{"formula": "Ag₃(PO₄)₂", "sg": "P1", "xc": "r2SCAN meta-GGA", "atomic volume [Å3/atom]": 14.6}